First-principles data

[r2SCAN molecular dynamics] adsorbate-free TiN(100), one impact of a neutral 25 eV Kr atom, along the surface normal, projectile path 1.08 Å from N at the top and 1.12 Å from Ti 0.2 Å down from the top, 0 K slab, depths from the highest atom of the host, negative above it (remark: one trajectory, not a mean): depth of the impinging particle after 51.3 fs of simulation time = -0.82 Å, depth of the impinging particle after 92.9 fs of simulation time = -0.54 Å, depth of the impinging particle after 157.5 fs of simulation time = -1.69 Å, depth of the impinging particle after 174.3 fs of simulation time = -2.32 Å, depth of the impinging particle after 190.5 fs of simulation time = -3.00 Å, depth of the impinging particle after 219 fs of simulation time = -4.22 Å
[optB88-vdW//rev-vdW-DF2] reaction Rh(cod)(Cp)* → Rh(cod)* + (Cp)* on Rh(211), cod: 1,5-cyclooctadiene (remark: the same calculation in rev-vdW-DF2 missed its lab check; an adsorbate's ring lies on the surface, and has nearly left its metal): activation energy from the adsorbed reactant = 0.18 eV
[optB88-vdW//rev-vdW-DF2] CH3OH* → CH3O* + H* on Mo(110) already carrying 10.7 × 10¹⁴ O adatoms/cm², surface cell area 1.12 nm² (remark: the same calculation in rev-vdW-DF2 missed its lab check on clean surfaces' barriers; the layer has a lower arrangement that the search missed; any barrier to entering the layer is left out): energy of the activated complex relative to the reactant in the gas phase = -0.38 eV
[ωB97M-V/C-PCM//B3LYP-D4] rupture of the Si–N bond of Si(CH3)(NH2)2-NHSiH3 (a molecular model of SiCN) in water on attack by HO2⁻ (whose O–O linkage stays intact), plus 3 explicit H2O, etchant conc. 1 M, proceeding associatively on a path other than the lowest found (remark: this method missed its lab check; ωB97M-V's Si-N barriers are far below those from measured etch rates): Gibbs energy of activation at 25 °C taken as the largest increase from the reactants or any preceding minimum = 71.9 kJ/mol
[optB86b-vdW on r2SCAN geometries] ScAl (Pm-3m, no. 221), vacancy-mediated migration of niobium, substituting for Sc, as a complex with a vacant Sc site (remark: not checked against measurements): solute–vacancy binding energy (positive = attractive) = 0.16 eV
[transition-state theory on r2SCAN+rVV10] non-crystalline GeO2, reaction Ge-O + CH3OH → Ge-OCH3 + H-O of one molecule with one Ge-O bond, attack on Ge bonded to 4 O, cleaving one 1.77 Å bond to O that bridges 2 Ge at 111°, site chosen for low product energy (remark: not checked against measurements; a learned potential made the glass; other bonds change too; the attacked bond doesn't fully break; no tunnelling or back reaction): log10 of the pre-exponential factor in s⁻¹ at 900 °C, including the zero-point contribution = 13.3
[r2SCAN+rVV10] Cu adatom on Ag(110) (remark: this method missed its lab check on barriers): adatom migration barrier for hopping in the most favorable direction = 0.273 eV, Ed (hopping, second easiest direction) = 1.256 eV, Ea (exchange mechanism, adatom with surface atom) = 0.287 eV
[rev-vdW-DF2] Ru(0001) with 0.25 ML of O in hcp hollows, (2×2), band of the rock of CH3 bonded to N (mixed with the antisymmetric N-C stretch of CH3 bonded to N; the 2nd highest in wavenumber of 3 such; 12 modes per cell) at the reacting site after the step Hf(NMe2)4 → Hf(NMe2)3* + NMe2*, cell area 1.0 nm² (remark: not checked against measurements; the product may have lower forms): IIR per cell (E ⊥ surface) = 5.3 km/mol
[HSE06//r2SCAN+rVV10] initially bare rutile TiO2(110), after replacing 5.2 O per nm² by S, 1.15 nm² cell (remark: sensitive to the slab's thickness): vacuum potential energy step change from the unmodified surface, relative to the deep-slab potential = 0.50 eV
[optB88-vdW on rev-vdW-DF2 geometries] uncoated wurtzite-phase ZnO (10-10), ordered monolayer of the carboxylic acid C8H8O2 (R-COOH → RCOO* + H*, R = benzyl, H* on a surface anion), surface density 2.98 molecules per nm², 1 in each cell (remark: this kind of calculation missed its lab check; such changes were mostly too negative): WF shift vs. uncoated substrate (flat-band vacuum-level step) = -0.83 eV
[PBEsol at r2SCAN's lattice] bixbyite In2O3 (Ia-3), Na on In's site, charge 0, C2 symmetry, local vibrational mode: the only one, mainly a stretch of O-O (remark: its lab check passed, but had no case like this): harmonic wavenumber ν̃ = 808 cm^-1
[r2SCAN+rVV10] one Ca atom on free-standing monolayer 1H-WSe2 with one Se vacancy in the upper face, where it lands from below: atoms-in-molecules (AIM) charge on Ca = 1.46 e, Hirshfeld magnetic moment of Ca = 0.00 Bohr magnetons, total magnetisation = 0.0 Bohr magnetons, nearest-neighbour Ca–Se distance = 2.69 Å, nearest-neighbour Ca–W distance = 3.51 Å
[LDA] Mg-substituted polar orthorhombic HfO2 with Mg on 3.12% of cation sites, having compensating vacancies on 1.56% and uncompensated vacancies on 3.12% of its O sites, no applied stress, random alloy modelled by one Hf31MgO61 SQS, single-domain, axis convention: 1 the longest axis, 3 parallel to P on the fluorite-referenced branch (remark: not checked against measurements): piezoelectric coefficient e33 = -1.60 C/m2, piezoelectric coefficient e31 = -1.08 C/m2, piezoelectric coefficient e32 = -1.28 C/m2, piezoelectric coefficient e15 = -0.14 C/m2, piezoelectric coefficient e24 = 0.67 C/m2
[r2SCAN] titanium (Ti) (P6_3/mmc, no. 194), free-standing 0.93 nm thick (0001) film, number of atomic layers N = 4 (remark: the relaxation wasn't fully converged; magnetic here, unlike the bulk, perhaps spuriously; functionals differ widely on its moments): highest atom-resolved magnetic moment = 0.92 Bohr magnetons, minimum local magnetic moment (negative if antiparallel to the largest) = -0.20 Bohr magnetons, Σμ_i over all atoms in the 4-atom cell = 1.44 Bohr magnetons
[r2SCAN+rVV10 on r2SCAN geometries] adsorbate-free NiO(100), recoil ejection of Ni from the surface, primary knock-on atom Ni, 0.01 Å deeper than the outermost atom, 5 Ni–O bonds to the slab, directed along the normal toward vacuum, 1.38 nm² cell, 0 K (remark: not checked against measurements): energy to remove a neutral Ni atom to infinity without relaxation = 8.30 eV
[LAK on r2SCAN geometries] amorphous In-Zn mixed oxide with a molar In-to-Zn ratio of 2:1, O atom (bonded to 2 In and 2 Zn; 3.22 Å from the defect) at an O vacancy (charge +2; the missing O was bonded to 2 In and 1 Zn; nearest metals In at 2.1 Å, Zn at 2.4 Å, In at 3.0 Å, Zn at 3.0 Å and In at 3.2 Å) (remark: such values missed their lab check; a learned potential made the glass; includes a lasting rearrangement of the glass; the sign means little, as η is near 1): electric quadrupole coupling constant C_Q of the O-17 nucleus = -1.54 MHz